Calculations on MoOCl3 + N2H4 → Mo(NH2NH)(OH)Cl3 (addition, gas phase) with transition-state theory with Eckart tunneling on PW6B95-D3(BJ)//ωB97X-D3(BJ) (remark: not checked against measurements; may be far slower at low pressure; the pair may be trapped as a complex) yield a log10 of the rate constant in cm³ molecule⁻¹ s⁻¹ (100 °C, high-pressure limit) of -20.8, a log10 of the rate constant in cm³ molecule⁻¹ s⁻¹ (200 °C, high-pressure limit) of -19.9, a log10 of the rate constant in cm³ molecule⁻¹ s⁻¹ (300 °C, high-pressure limit) of -19.2 and a log10 of the rate constant in cm³ molecule⁻¹ s⁻¹ (400 °C, high-pressure limit) of -18.6.
With harmonic transition-state theory on optB88-vdW//rev-vdW-DF2, we obtain for the reaction AlI3* + NiCl2* → AlClI3* + NiCl* on Al-terminated NiAl(100) (remark: the same calculation in rev-vdW-DF2 missed its lab check on barriers; close to its periodic image, so may depend on the cell's size; further bonds break past the saddle) a log10 of the forward rate constant in s⁻¹ (200 °C, per site at unit coverages) of 7.3, a log10 of the forward rate constant in s⁻¹ (300 °C, per site at unit coverages) of 8.1 and a log10 of the forward rate constant in s⁻¹ (400 °C, per site at unit coverages) of 8.7.
Calculations on a Zn atom (with a share of the trapped electrons; neighbours O at 2.01 and 2.04 Å; H at 1.77 Å; nearest metal Ga at 2.41 Å; 1.25 Å from the defect) at an O vacancy with one H 2.3 Å away (charge -1; as H on metal; the missing O was bonded to 1 Ga and 3 Zn; the metals nearest to the vacant site are Zn at 1.3 Å, Ga at 1.5 Å, Zn at 2.0 Å, Zn at 2.4 Å and Zn at 3.5 Å) in non-crystalline Ga-Zn oxide of metal composition Ga:Zn = 1:5 with r2SCAN (remark: such values missed their lab check; a learned potential made the glass; metals trap two of the electrons, and in HSE06 such forms are almost never as stable as charge +1) yield a quadrupole coupling C_Q of ⁶⁷Zn of -14.7 MHz and a field-gradient asymmetry η of 0.41.
Calculations on diamond(100)-(2×1) with each dimer atom capped by one H, plus 4.0 nm⁻² adsorbed HCl (periodic surface cell, 1.01 nm² in area) with HSE06//r2SCAN+rVV10 (remark: a rebuilt layer, which a real surface needn't reach; r2SCAN+rVV10 missed its lab check on level shifts) yield a highest occupied level of the slab's upper half (relative to vacuum) of -5.62 eV and a lowest unoccupied level of the slab's upper half (relative to vacuum) of -1.15 eV.
With r2SCAN+rVV10, we obtain for the reaction SH* → S* + H* (decomposition of an adsorbed fragment; the group's H moves to a surface Ge atom that is bonded to its site, and its S atom bonds to a surface Ge atom that is two bonds from its site) at neighbouring atoms of two dimers in one row (Ge-SH and Ge-H) on otherwise clean Ge(001)-(2×1) surface (slab model with a 2.56 nm² lateral cell) (remark: not checked against measurements; a state with two lone dangling bonds may have a lower, spin-polarized form) a reaction energy of 0.28 eV.
With r2SCAN on HSE06 geometries, we obtain for an In-for-Hf substitution (In_Hf) in o-HfO2 (space group Pca21) (charge -2, spin 1/2, about C1 symmetry, nucleus: O with 2 Hf at 1.97 to 2.06 Å and 1 In at 2.29 Å, 2.29 Å from the atom with the most spin) (remark: this charge is never the stable one; the electron may be partly the host's own) a quadrupole coupling eQVzz/h of ¹⁷O of 1.68 MHz and a net spin on the atom (in its Voronoi cell) of 0.045 electrons.
With r2SCAN, we obtain for an In atom (bonded to 6 O at 2.07 to 2.46 Å) in amorphous In-Ga-Zn-O (In:Ga:Zn = 3:2:1) (quenched structure 3, no defects) (remark: such values missed their lab check, which had only other elements; a learned potential made the glass) a quadrupole coupling C_Q of ¹¹⁵In of 292 MHz and a field-gradient asymmetry η of 0.15.
With r2SCAN ΔSCF on r2SCAN+rVV10 geometries, we obtain for a C atom (in C4H13N2Si; bonded to 3 H and N; one of 4 alike) of the adsorbed product of the step SiH(NMe2)3 → SiH(NMe2)2* + NMe2* on ZnO(10-10) (wurtzite, clean surface) (0.75 nm⁻² coverage) (remark: not checked against measurements; the product may have lower forms) a core-level C 1s binding-energy shift (relative to C bonded to 3 H and N in gaseous SiH(NMe2)3) of 0.67 eV, an initial-state part of the C 1s shift (relative to C bonded to 3 H and N in gaseous SiH(NMe2)3) of 1.50 eV and a final-state (screening) part of the C 1s shift (relative to C bonded to 3 H and N in gaseous SiH(NMe2)3) of -0.83 eV.
Calculations on the reaction SiCl4* → SiCl3* + Cl* on Si-terminated TaSi2(10-12) precovered with 7.9 Cl per nm² (1.53 nm² cell) with rev-vdW-DF2 (remark: this method missed its lab check on clean surfaces' barriers; the layer has a lower arrangement that the search missed; the barrier may be too high, as the path starts above the reactants' lowest state; the surface itself rearranges; counts from the reactant's rearranged layer; the top may be too high, as its layer is in a higher form than the reactant's; may include a further rebuilding of the surface; DFT didn't follow the whole path) yield an energy of the transition state relative to the gas-phase reactant of 1.79 eV and an energy of the transition state less that on the clean surface, both relative to the gas of 1.71 eV.
Calculations on a defect pair of a N-for-P substitution and an O-for-P substitution (N_P–O_P) in GaP (charge 0, spin 1/2, about Cs symmetry, nucleus: Ga with 1 N at 2.05 Å and 2 P at 2.43 Å, with the most spin) with r2SCAN on HSE06 geometries yield a net spin on the atom (in its Voronoi cell) of 0.410 electrons.
With r2SCAN, we obtain for an In atom (with a share of the trapped electrons; neighbours O at 2.20, 2.22, 2.26, 2.30 and 2.43 Å; nearest metal Ga at 2.76 Å; 2.92 Å from the defect) at interstitial H (charge -1; as a hydroxyl; nearest metals Ga at 2.4 Å, Zn at 2.4 Å, Ga at 2.5 Å, Ga at 2.5 Å and In at 2.8 Å) in amorphous In-Ga-Zn-O (In:Ga:Zn = 1:4:1) (remark: not checked against measurements; a learned potential made the glass; metals trap two of the electrons, and in HSE06 such forms are almost never as stable as charge +1; without the cell's charged background, about 0.2 eV higher per unit of positive charge; with the core hole its sign may differ) an initial-state In 1s binding-energy shift (relative to its element's mean in the defect-free film) of 0.18 eV and an initial-state In 1s binding-energy shift (relative to the same atom without the defect) of 0.26 eV.
With ωB97X-D3(BJ), we obtain for gaseous SeMePh⁺ (doublet, cation of: methyl(phenyl)selenium) a zero-point energy of 3.523 eV.
With r2SCAN with half a core hole, we obtain for an O atom (neighbours Zn at 1.99 Å (which has 3 O), Zn at 2.01 Å (4 O), In at 2.14 Å (5 O), In at 2.19 Å (6 O); 3.48 Å from the defect) at an O vacancy (charge +2; the missing O was bonded to 2 In and 1 Zn; nearest metals In at 2.1 Å, Zn at 2.2 Å, In at 2.3 Å, Zn at 2.6 Å and Zn at 3.2 Å) in amorphous In-Zn oxide (In:Zn = 1:2) (1 eV broadening, energy scale calibrated to ZnO's measured peak) (remark: such values missed their lab check; a learned potential made the glass) an onset of the O K-edge absorption (where the cross-section reaches 0.25 Mb) of 531.16 eV, a centroid of the O K-edge absorption (over 528 to 548 eV) of 538.57 eV, a peak energy of the O K-edge absorption (1st of 3 peaks) of 533.7 eV, a peak energy of the O K-edge absorption (2nd of 3 peaks) of 537.5 eV and a peak energy of the O K-edge absorption (3rd of 3 peaks) of 541.0 eV.
Calculations on the reaction Si2H6* → 2 SiH3* on Si-terminated PtSi(011) (axes b < a < c) precovered with 17.7 Pt per nm² (1.58 nm² cell) with rev-vdW-DF2 (remark: this method missed its lab check on clean surfaces' barriers; only an estimate, as no saddle converged; a reactant or product has no intact minimum) yield an energy of the transition state relative to the gas-phase reactant of -0.26 eV.
Calculations on a Si-for-O substitution (Si_O) in rhombohedral YOF (space group R-3m) with DD-RSH-CAM (remark: an unsure finite-size correction) yield a zero phonon line (hole capture at charge +5) of 5.25 eV, a relaxation energy (hole capture at charge +5) of 1.44 eV, a mean phonon energy (hole capture at charge +5) of 47 meV, a lower bound on the Huang Rhys factor (hole capture at charge +5) of 30.7, a classical barrier to nonradiative capture (hole capture at charge +5) of 2.53 eV and an emission peak if radiative (hole capture at charge +5) of 3.81 eV.
With RPBE//r2SCAN+rVV10, we obtain for the etch step (*O)Si(OH)3 + H2O(g) + NH3(g) → *OH + NH3(g) + Si(OH)4(g) (H2O breaking the last Si-O back bond, with NH3 as the proton's relay; once the site has reacted with 2 H2O) on α-cristobalite SiO2(101) with 4.9 single silanols per nm² (1.63 nm² cell) (remark: r2SCAN+rVV10 missed its lab check on barriers) a transition-state energy (relative to the separated reactants) of 0.88 eV.
Calculations on the bond-breaking step that turns adsorbed Hf(NH3)F2 into adsorbed Hf(NH2)F2 plus hydrogen adatom on Hf/N-terminated HfN(100) with r2SCAN+rVV10//rev-vdW-DF2 (remark: this method puts whole depositions too far uphill) yield a reaction energy (each species adsorbed separately) of -1.25 eV.
With HSE06 on r2SCAN geometries, we obtain for an In atom (bonded to 5 O; 3.31 Å from the defect) at an O vacancy holding one H (charge +1; as H on metal; the missing O was bonded to 2 In, 1 Ga and 1 Zn; nearest metals Ga at 1.8 Å, Zn at 2.3 Å, In at 2.6 Å, In at 2.9 Å and In at 3.1 Å) in amorphous In-Ga-Zn-O (In:Ga:Zn = 3:1:1) (remark: such values missed their lab check, which had only other elements; a learned potential made the glass; the sign means little, as η is near 1) a quadrupole coupling C_Q of ¹¹⁵In of 131 MHz.
With rev-vdW-DF2, we obtain for the reaction cyclo[C(CH3)CH(SiI2)CHCHCH]* → (MeCp)* + SiI2* on Sc/Si-terminated ScSi(010) (axes c < a < b) (remark: this method missed its lab check; a reactant or product has no intact minimum) an activation barrier from the adsorbed reactant of 0.42 eV.
With DD-r2SCAN, we obtain for Ti on Si's site next to a vacancy of N in beta-Si3N4 (space group P63/m) (on the N site with 3 Si neighbours at a mean 1.73 Å, net spin 0 μB at charge -1 and 1 μB at charge -2, in a metastable form at charge -2) (remark: such values missed their lab check) a vertical emission energy if radiative (electron capture at charge -1) of 1.66 eV, a vertical photoionization energy (electron release from charge -2) of 2.99 eV, a vertical emission energy if radiative (hole capture at charge -2) of 3.96 eV and a vertical photoionization energy (hole release from charge -1) of 5.29 eV.
With HSE06 (relaxed in HSE06), we obtain for interstitial H in amorphous In-Sb oxide (In:Sb = 5:1) (9 sampled sites that can trap electrons, Fermi level at the conduction band minimum) (remark: a learned potential made the glass; not checked against measurements) a share of sites whose stable charge is +1 of 100 %.
With LAK on r2SCAN geometries, we obtain for an O atom (bonded to 4 Zn; 2.82 Å from the defect) at interstitial H (charge -1; as a hydroxyl; nearest metals Zn at 2.2 Å, Zn at 2.3 Å, Zn at 2.4 Å, Zn at 2.4 Å and Zn at 2.5 Å) in amorphous In-Zn oxide (In:Zn = 1:5) (remark: such values missed their lab check; a learned potential made the glass; metals trap two of the electrons, and in HSE06 such forms are almost never as stable as charge +1; includes a lasting rearrangement of the glass) a quadrupole coupling C_Q of ¹⁷O of -2.89 MHz.
With rev-vdW-DF2, we obtain for the SiH2CH3 adsorbate on the Si termination of CoSi2(111) with an existing CH3 adlayer (5.4 CH3 nm⁻²) (slab area 1.12 × 10⁻¹⁴ cm² per cell) (remark: this method missed its lab check on clean surfaces; the surface itself rearranges) a formation energy (against CH4(g), SiH4(g) and H2(g)) of -0.53 eV and a change in adsorption energy from the clean surface (positive if weaker) of 0.10 eV.
Calculations on an added O atom (bonded to 2 Zn at 1.93 to 2.05 Å and 2 In at 2.13 to 2.23 Å; 6.2 Å into the amorphous InGaZnO4 from the interface) at interstitial O (charge 0; 6.2 Å into the amorphous InGaZnO4 from the interface) in a stack of amorphous SiO2 on amorphous InGaZnO4 with r2SCAN ΔSCF on HSE06 geometries (remark: atoms' shifts narrowly missed their lab check; one small model of the interface; includes a wider rearrangement of the stack; atoms move off their sites) yield a core-level O 1s binding-energy shift (relative to the mean line inside the amorphous InGaZnO4 without the defect) of -0.47 eV.